With GGA-PBE, we obtain for NiFe2Co (space group P-6m2) a formation energy of 0.1 eV per atom. Calculations on CoMoTa2 (space group #225) with GGA-PBE yield a volume per atom of 16 Å³ per atom. Calculations on a freestanding sheet of lead dibromide with rev-vdW-DF2 yield a formation energy of -1.1 eV per atom. Calculations on Rh2SiGe (space group Pmc21) (3 + 3 superlattice) with r²SCAN yield a volume per atom of 14 Å³ per atom. With GGA-PBEsol, we obtain for C2N4Nb3Ta3 (space group #25) (2:2 superlattice) a mean bond length at the Ta site for 6-fold coordination of 2.224 Å. With LAK, we obtain for InAl2As2Bi (space group P3m1) a mean density of states in a window of roughly ±0.4 eV centred on EF of 0.125 states/eV per atom. With GGA-PBE, we obtain for Mg2SnGeO6 (space group Cm) (1 + 1 superlattice) (remark: doubtful: it includes the strain energy of another functional's geometry) a formation energy of -1.9 eV per atom. In experiments on Ru (hexagonal, P63/mmc), the band gap is 0 eV (a metal, no gap). With GGA-PBE, we obtain for ruthenium metal (space group #225) a calculated band gap of 0.0 eV. Calculations on Bi2FeRuO6 (space group R3) (1 + 1 superlattice) with PBE+U (remark: doubtful: the average over energy may be far from the value at the Fermi level itself, and can even change the other way) yield a mean density of states in a window of roughly ±0.4 eV centred on EF of 0.373 states/eV per atom. With SevenNet-l3i5+D3(BJ) (machine-learned potential), we obtain for a freestanding sheet of In2SeTe (bilayer, 180° twist, Se on top of In) a bilayer binding energy of 0.248 J/m². With HSEsol, we obtain for a freestanding sheet of GST124 (bilayer, 180° twist, Te on top of Te) (remark: doubtful: the step to a band edge, which was taken from another method's bands, may not hold here) a calculated band gap of 0.0 eV. With r²SCAN, we obtain for CdS2Zn (space group #59) (4:4 superlattice) a mean bond length at the Zn site for 6-fold coordination of 2.575 Å. Calculations on FeW (space group Pm-3m) (1 + 1 superlattice) with GGA-PBEsol yield a volume per atom of 13 Å³ per atom. As measured, AlBiO3 (R3c) has a = 5.375, c = 13.393 Å (trigonal) and a density of 8.201 g/cm³ (perovskite, from unit-cell volume). With GGA-PBEsol, we obtain for rhombohedral AlBiO3 (space group #161) an a-axis length of 5.362 Å, a lattice parameter c of 13.25 Å, a theoretical density of 8.575 g cm⁻³, a mean nearest-neighbour distance of 1.974 Å and a mean bond length at the Al site for 6-fold coordination of 1.923 Å. With HSE06@PBE, we obtain for AsGeMgP (space group #81) (2:2 superlattice) a calculated band gap of 1.9 eV. Calculations on PtSiTi (space group #216) with HSE yield a calculated band gap of 1.7 eV.